| crystal | space group | functional | result |
|---|---|---|---|
| LiTlPbCl₆ | P3̄1c | r²SCAN+rVV10 | Tl 6s orbital occupancy per atom 1.0; mean energy of the filled thallium 6s states measured from the valence band edge -6.13 eV; Tl 6p orbital occupancy per atom 1.3; Pb 6s orbital occupancy per atom 2.0; mean energy of the filled lead 6s states measured from the valence band edge -5.86 eV; Pb 6p orbital occupancy per atom 1.2 |
| Ni₂PtSn | P4/mmm | r2SCAN meta-GGA | optical dielectric constant (real part, 633 nm) -13; optical dielectric constant (imaginary part, 633 nm) 30 |
| Sr₂CuGe₂Si | Fmmm | r2SCAN meta-GGA | Si 3p orbital occupancy per atom 3.4; occupied Si 3p band center relative to the Fermi level -2.68 eV |
| La₃CuN | P4/mbm | r²SCAN+rVV10 | resistivity × MFP, worst axis 26.9 ×10⁻¹⁶ Ω m² |